First-principles data

According to HSE06 hybrid DFT, Au7Pb (space group Fm-3m) has a formation energy of 0.05 eV per atom. According to SevenNet-0 (machine-learned potential), DyBaO₆I (space group #149) (remark: without LO-TO splitting) has a highest phonon wavenumber at q = 0 (without LO–TO splitting) of 625 cm-1. At the PET-OMat-S (machine-learned potential) level, Zr₂Co₂Li intermetallic (space group #71) (uniaxially strained by -3% along [010]) shows an atomic volume of 15.6 Å³/atom. According to OFR2, LuVO3 (space group Pnma) has a net magnetic moment μ of 0.40 μB per atom. According to r2SCAN meta-GGA, VFe2Al (space group Fm-3m) (+1% biaxial strain in the (001) plane, other dimensions held) (remark: without LO-TO splitting) has a highest phonon wavenumber at q = 0 (without LO–TO splitting) of 386 cm-1. According to HSEsol+SOC, Cr₄Al intermetallic (space group #87) has a calculated bandgap of 0.00 eV. At the SOGGA level, zirconium ruthenium selenide (Zr₆RuSe) (space group #2) shows a calculated bandgap of 0.00 eV. According to vdW-DF, strontium gold arsenide (SrAuAs) (space group #187) has a c33 of 83.86 GPa, a c44 of 17.10 GPa, a ν_H of 0.291, a longitudinal wave velocity of the polycrystalline aggregate of 3.384 km/s, a transverse acoustic velocity v_T in polycrystalline form of 1.837 km/s and a θ_D^el of 202.9 K.